Computed values

At the r2SCAN level, the (211) surface of Ru₂Al₄Si (No. 62) shows a work function of 4.35 eV.
According to r2SCAN, MgMo₆S₈ (No. 148) has a shear modulus of 18 GPa and a Young's modulus of 51 GPa.
According to r2SCAN, the (0001) surface of Fe₄CoNi₂ (No. 166) has a surface energy of 2.22 J/m2.
At the r2SCAN level, the (0001) surface of Y₃O (No. 167) shows a surface energy of 1.03 J/m2.
According to r2SCAN, ZrW₂O₈ (No. 12) has a formation energy of -2.66 eV/atom.
According to a thermal average over PBEsol's bands (fitted to HSE06's, with spin-orbit coupling), AgAlSi₂As₄ (No. 82) (carriers: holes) has a holes' conductivity mass on HSE06's bands of 0.603 mₑ.
According to r2SCAN, RbHg4 (I4/mmm) has a formation energy of -0.22 eV/atom.
According to r2SCAN, Reuss's bound at 300 K, BeZn₂GeP₂Se₂ (No. 115) has a Reuss bulk modulus at 300 K by r2SCAN of 75.5 GPa.
According to r2SCAN+U, Li2NiO2 (P-3m1) has a formation energy of -1.71 eV/atom.
According to r2SCAN's bands fitted to HSE06's (with spin-orbit coupling), SnGeS₂ (No. 160) (temperature: 900, bands: hse06, carriers: holes, doping: 19) has a band gap of the bands used, in HSE06 with spin-orbit coupling of 1.23 eV.
According to TASK, K₄AgPO₄ (No. 11) has a calculated excess of the least direct gap over the band gap in TASK of 0.69 eV.
At the Boltzmann equation in the hybrid HSE06 level, Rb₃Ca₂VW₂O₁₂ (No. 15) (temperature: 300) shows a mean width of the phonons, as a share of their frequency, at 300 K by the Boltzmann equation in HSE06 of 8.32 %.
According to r2SCAN, the (102) surface of Rb₄FeCrO₈ (No. 11) has a surface energy of 0.29 J/m2.
According to HSE06, nevskite (BiSe) has a calculated band gap of 0.00 eV.
According to HSE06, ScGaO₃ (No. 194) has a volume of 11.0 Å³/atom.
At the r2SCAN level, the (010) surface of LaIr₂B₂ (No. 70) shows a surface energy of 1.61 J/m2.